Simulation summary

crystal; symmetry; system; functional; remark; fault energy per unit area [mJ/m²]
silicon carbide (SiC); F4̄3m, no. 216; antiphase boundary with (110) as its boundary plane, after in-plane rigid-body translation from the ideal structure, 3% tensile strain normal to the plane, including work against the constant stress; LDA on r2SCAN geometries; not checked against measurements; 1942